| formula | symmetry | system | method | formation energy [eV/atom] | experiment |
|---|---|---|---|---|---|
| tetragonal copper beryllium gallium telluride CuBe₂GaTe₄ | I4̄2m | - | r²SCAN | -0.39 | - |
| hexagonal lanthanum lead antimonide La₁₀Pb₃Sb₃ | P6̄2m | - | r²SCAN+rVV10 | -0.96 | - |
| cubic magnesium mercury selenide MgHg₃Se₄ | P4̄3m | - | r²SCAN+rVV10 | -0.52 | - |
| chalcopyrite ZnSiP2 | I-42d | - | HSE06 | -0.39 | formation enthalpy = -123.9 kJ/mol |
| Sc4In2N | I4/mmm | - | r²SCAN+rVV10 | -0.95 | - |
| Ca12Ni6Pt6BP12 | Pm | no spin | r²SCAN | -1.06 | - |
| tetragonal Cu₁₆Cd₈TiSn₇Te₃₂ | I4̄2m | - | r²SCAN | -0.29 | - |
| Zr3Co | Cmcm | - | r²SCAN | -0.14 | - |
| orthorhombic magnesium gallium germanide Mg₆GaGe₂ | Immm | - | r²SCAN | -0.26 | - |
| aluminum nitride | - | - | HSE06+D3 | -1.59 | formation enthalpy = -76.1 kcal/mol, or -1.65 eV/atom (298 K, dissociation pressure) |
| orthorhombic Sr₂Sb₂S₅ | Pca2₁ | - | r²SCAN+rVV10 | -1.22 | - |
| HfAsS | Immm | - | r²SCAN | -1.35 | - |
| orthorhombic lutetium platinum germanide LuPt₂Ge | Cmcm | - | r²SCAN | -1.08 | - |
| orthorhombic titanium niobium boride TiNbB₃ | Cmcm | - | r²SCAN | -0.99 | - |
| orthorhombic gallium monoxide | Imm2 | - | HSE06 | -1.65 | - |
| Ba2GeTe2Se2 | P21/m | - | r²SCANh | -1.49 | - |
| orthorhombic yttrium zinc selenide Y₂ZnSe | Cmcm | - | r²SCAN | -1.23 | - |
| tetragonal CeIrSiN | P4/nmm | - | r²SCAN | -1.40 | - |
| monoclinic rubidium chromium oxide RbCr₃O₈ | C2/m | - | HSE06 | -1.77 | - |
| chalcopyrite CuBSe₂ | - | - | r²SCAN+rVV10 | -0.19 | - |
| rhombohedral zinc manganese titanium oxide ZnMnTi₂O₆ | R3 | - | r²SCAN+U | -2.72 | - |
| MnNi4 | I4/m | - | r²SCAN | -0.11 | - |
| rhombohedral CuBi₃ intermetallic | R3̄m | - | r²SCAN+rVV10 | 0.18 | - |
| monoclinic Ca₂Ga₂GeO₇ | P2₁ | - | r²SCAN | -2.48 | - |